First-principles data

With vdW-DF2, we obtain for GeTiO3 (space group #148) ((0001) in-plane biaxial strain of -2%) an average volume per atom of 15 Å^3/atom.